Calculated properties

| Crystal | Space group | Case | Functional | Mean nearest-neighbor separation [Å] | P-site bond length averaged over the 4 nearest neighbours [Å] |
|---|---|---|---|---|---|
| PdCuPSeS | Cmc21 | on the lattice of PdCuAsSeS | DFT-r2SCAN | 2.280 | 2.374 |